Calculated properties

When the reaction H(g) + Br* → HBr(g) (abstraction by a radical) at a surface Ge atom on Ge(111)-Br surface (lateral cell area of 1.25 nm²) is calculated with HSE06-D3(BJ)//r2SCAN+rVV10 with a CCSD(T) cluster correction (remark: not checked against measurements), the adsorption energy before reaction (negative if bound) is -0.01 eV, the reaction energy after desorption of the gaseous product, relative to the separated reactants is -0.72 eV, the reaction energy ΔE, separated reactants → adsorbed products (before desorption) is -1.08 eV and the E_des of the gaseous product is 0.36 eV.
When Mg2 Ni3 Si1 (space group R-3m, #166) (single-crystalline, (10-11) top surface, I ∥ [01-1-1], specularity parameter p = 0 at all surfaces) is calculated with r2SCAN + a Boltzmann size-effect model (remark: not checked against measurements; its bulk resistivity comes from a calculation that missed its lab check), the thin-film resistivity at 295 K and 5 nm thickness is 21.3 μΩ cm, the thin-film resistivity at 295 K and 10 nm thickness is 17.4 μΩ cm and the thin-film resistivity at 295 K and 20 nm thickness is 15.3 μΩ cm.